First-principles data

At the DFT-PBEsol level, SrIn2P2 (P63/mmc) (+1.5% uniaxial strain along [0001]) shows a CBM effective mass of 0.06 m_e.
According to DFT-r2SCAN, Li2CO3 (C2/m) has a CBM effective mass of 2.06 m_e.
At the DFT-PBEsol level, Zn2GeSiN4 (Pc) ((001) in-plane biaxial strain of +2.25%, no out-of-plane cell relaxation) shows a CBM effective mass of 0.23 m_e.
According to DFT (LDA), SnSi5Ge6 (Pm) (remark: doubtful) has a CBM effective mass of 0.26 m_e.